{"formula": "HfVBr6", "sg": "P-31m", "case": "spins parallel", "xc": "evGW0@r2SCAN", "calculated E_gap [eV]": 2.30}
{"formula": "Al3Y3AgCuZn", "sg": "No. 174", "xc": "mBEEF", "calculated E_gap [eV]": 0.00}
{"formula": "SrZrSbPO8", "sg": "No. 8", "case": "on the lattice of SrZrSbAsO8", "xc": "AM05", "calculated E_gap [eV]": 2.97}
{"formula": "K2ZrTaO6", "sg": "No. 225", "xc": "N12", "calculated E_gap [eV]": 0.00}